{"formula": "Cs₂LuP₂S₇", "sg": "No. 5", "xc": "r2SCAN+rVV10", "n(S 3p) per atom summed over filled states": 4.7, "centroid of the occupied S 3p PDOS (E_VBM = 0) [eV]": -2.16}
{"formula": "BaTi₂P₂O", "sg": "No. 123", "xc": "r²SCAN", "n(Ba 5p) per atom summed over filled states": 6.0, "barium 5p band centre (filled states only, Fermi level at zero) [eV]": -14.04, "n(Ti 3d) per atom summed over filled states": 2.6, "titanium 3d band centre (filled states only, Fermi level at zero) [eV]": -2.97, "n(P 3p) per atom summed over filled states": 4.3, "phosphorus 3p band centre (filled states only, Fermi level at zero) [eV]": -2.87}
{"formula": "Mg₄Pd₅Al", "sg": "No. 123", "xc": "r²SCAN", "spectral extent of optical hyperbolicity [eV]": 0.00, "mean imaginary part of the interband dielectric function from 800 to 2500 nm": 25}
{"formula": "Zr₂IrSi₂", "sg": "No. 12", "xc": "r²SCAN", "zirconium 4d density of states at the Fermi energy per eV per zirconium atom": 0.69, "iridium 5d density of states at the Fermi energy per eV per iridium atom": 0.43, "silicon 3p density of states at the Fermi energy per eV per silicon atom": 0.13}
{"formula": "CsHoCoSe₃", "sg": "No. 63", "xc": "r2SCAN+rVV10", "electron effective mass for density of states calculations [mₑ]": 6.3, "effective density of states in the conduction band at 300 K [per cm³]": 3.9e+20, "separation between the lowest conduction band and the next one of the same spin [eV]": 0.00, "hole mass [mₑ]": 0.94, "hole DOS mass mdh [mₑ]": 2.4, "valence-band effective DOS at 300 K [per cm³]": 9.2e+19}
{"formula": "Ru₃Sn₂S₂", "sg": "No. 166", "case": "119Sn Mössbauer spectrum", "xc": "r²SCAN", "mean IS (vs. CaSnO₃ or SnO₂) [mm/s]": 1.91}
{"formula": "V₂P₄S₁₃", "sg": "No. 2", "xc": "r2SCAN+rVV10 shifted to the HSE06 gap", "static refractive index n(0)": 2.30, "high-frequency dielectric constant": 5.28, "real refractive index (589 nm)": 2.44, "Δn (long-wavelength limit)": 0.237, "birefringence at 589 nm": 0.336, "direct absorption edge (α = 1 μm⁻¹) [eV]": 2.40}
{"formula": "Mg₅FeCl₁₂", "sg": "No. 12", "xc": "r2SCAN+U+rVV10", "hole mass along the a-axis [mₑ]": 4.0, "hole effective mass along the b axis [mₑ]": 38}
{"formula": "congolite (iron chlorine boracite)", "xc": "r2SCAN+U", "CBM effective mass [mₑ]": 21.00}
{"formula": "Ba2FeV2O9", "sg": "P21/m", "xc": "r2SCAN+U", "net magnetic moment μ [Bohr magnetons per atom]": 0.3}
{"formula": "Ba₃Ga₂Al₂", "sg": "No. 71", "xc": "r²SCAN", "barium 5d density of states at the Fermi energy per eV per barium atom": 0.73, "gallium 4s density of states at the Fermi energy per eV per gallium atom": 0.018, "gallium 4p density of states at the Fermi energy per eV per gallium atom": 0.90, "aluminum 3p density of states at the Fermi energy per eV per aluminum atom": 0.65}
{"formula": "Nb₂Mo₄Zn₃C₃", "sg": "No. 15", "xc": "r²SCAN", "n(Nb 4d) per atom summed over filled states": 4.2, "niobium 4d band centre (filled states only, Fermi level at zero) [eV]": -3.09, "n(Mo 4d) per atom summed over filled states": 5.3, "molybdenum 4d band centre (filled states only, Fermi level at zero) [eV]": -3.43, "n(Zn 3d) per atom summed over filled states": 9.9, "zinc 3d band centre (filled states only, Fermi level at zero) [eV]": -7.34}
{"formula": "MgHfAu₄", "sg": "No. 12", "xc": "r²SCAN", "NN Au–Au separation [angstrom]": 2.85, "Hf–Au nearest-neighbor distance [angstrom]": 2.86, "Mg–Au nearest-neighbor distance [angstrom]": 2.86}
{"formula": "MgTiIrIn", "sg": "No. 216", "xc": "r²SCAN", "K/μ": 3.26, "longitudinal sound velocity vL [km s⁻¹]": 4.66, "shear wave velocity [km s⁻¹]": 2.18, "average speed of sound [km s⁻¹]": 2.45, "Debye characteristic temperature [K]": 286, "minimum lattice thermal conductivity κ_min [W m⁻¹ K⁻¹]": 0.77}
{"formula": "Ba₅Cr₃O₁₃", "sg": "No. 4", "xc": "r2SCAN+U", "K/μ": 2.32, "longitudinal sound velocity vL [km s⁻¹]": 4.34, "shear wave velocity [km s⁻¹]": 2.27, "average speed of sound [km s⁻¹]": 2.54, "Debye characteristic temperature [K]": 291, "minimum lattice thermal conductivity κ_min [W m⁻¹ K⁻¹]": 0.73}
{"formula": "La₂Ni₅Cu₅", "sg": "No. 47", "xc": "r²SCAN", "imaginary dielectric function ε2 (interband only) at 0.5 eV": 38, "imaginary dielectric function ε2 (interband only) at 0.75 eV": 51, "imaginary dielectric function ε2 (interband only) at 1 eV": 43, "imaginary dielectric function ε2 (interband only) at 1.25 eV": 39, "imaginary dielectric function ε2 (interband only) at 1.5 eV": 33, "imaginary dielectric function ε2 (interband only) at 2 eV": 20}